Simulation summary

According to HSE06, Ca3MgTiN4 (Pnna) has a theoretical energy gap of 3.25 eV.